Calculated properties

Crystal; Case; Method; Entropy relative to the separated reactants at 298 K and 1 bar [J/(mol K)]; Internuclear distance R(N–H) of the additional bond between the two reactant fragments [Å]; Bond order (Mayer) of the additional N···H bonding interaction between the reactants; Σq_Hirshfeld (atoms of reactant 1) [e]
the reactant complex of the gas-phase protolysis Si(CH3)3(N(CH3)2) + CH3C(O)OH → Si(CH3)2(N(CH3)2)(OC(CH3)(O)) + CH4; singlet; ωB97X-D3(BJ); -167.6; 1.69; 0.13; 0.11